Calculated properties

RPBE//rev-vdW-DF2 run on hydrogen adatom on hydrogen-precovered ruthenium (0001) (7.9 × 10¹⁴ preadsorbed atoms/cm²), simulation cell of 1.02 nm² in the surface plane (remark: the same calculation in rev-vdW-DF2 missed its lab check on clean surfaces) finished: formation energy referenced to gas-phase H2 = -0.45 eV, change in adsorption energy relative to the clean surface (positive = weaker binding) = 0.02 eV